DFT results

When the vacancy–Hf complex (Va(In)–Hf(In)) in bixbyite In2O3 (charge -1, spin 1/2, on the In site with 6 O at a mean 2.18 Å and the In site with 6 O at a mean 2.19 Å, about C1 symmetry, nucleus: In with 6 O at 2.14 to 2.20 Å, 4.5 Å from the atom with the most spin) is calculated with PBEsol on HSE06 geometries (remark: this charge is never the stable one), the CQ(¹¹⁵In) is 143 MHz and the N↑ − N↓ in the atom's Voronoi cell is 0.001 electrons.